According to GLLB-SC, OsRuAs4 [P2/m] (-1.5% uniaxial strain along [001]) has a calculated smallest direct gap of 1.217 eV.
At the DFT (LDA) level, SrZrRu6Si4 [P6/mmm] (under an applied pressure of 2 GPa) shows a density of states within about 0.4 eV of the Fermi level of 0.826 states/eV per atom.
According to DFT (r2SCAN), BaSnZr2O6 [Pmm2] (biaxial ε∥ = -1%, (001) plane) has a lattice constant a of 4.130 Å, a lattice constant b of 8.273 Å, a lattice constant c of 4.286 Å, a density of 6.061 g/cm³, a mean distance to the nearest neighbour of 2.142 Å and a shortest distance from O to its first shell of neighbours of 1.976 Å.
According to GFN1-xTB (tight binding), SnGe [F-43m] (+3% biaxial strain in the (001) plane, other dimensions held) has an energy relative to the unstrained cell of 21.01 meV/atom and a mean in-plane stress, positive in tension of 3.701 GPa.
At the DFT (PBE) level, HfTaNbC3 [I4mm] shows a calculated band gap of 0.00 eV.
At the PET-MAD-S 1.6 (machine-learned potential) level, Sc2Ga [P63/mmc] shows a formation energy of -0.56 eV/atom.
According to vdW-DF-cx, TiIn3O6 [R3] has a formation energy of -2.02 eV/atom.
According to DFT (r2SCAN), Li5PS4Cl2 [Amm2] has a lattice constant a of 7.168 Å, a lattice constant b of 10.36 Å, a lattice constant c of 5.944 Å, a density of 1.992 g/cm³, a mean distance to the nearest neighbour of 2.220 Å and a shortest distance from Li to its first shell of neighbours of 2.305 Å.
At the DFT (PBE) level, KHgCl3 [Pm-3m] shows a longitudinal speed of sound in a polycrystal of 3.288 km/s, a transverse speed of sound in a polycrystal of 1.524 km/s and an elastic Debye temperature of 163.7 K.
At the LAK level, ThZn2 [P6/mmm] shows a density of states within about 0.2 eV of the Fermi level of 1.020 states/eV per atom.
At the PET-OMat-S+D3(BJ) (machine-learned potential) level, Al3P2As [Imm2] shows an elastic Debye temperature of 469.9 K.
At the DFT (r2SCAN) level, a free-standing 2D crystal of WS2 shows an electron affinity of 3.98 eV.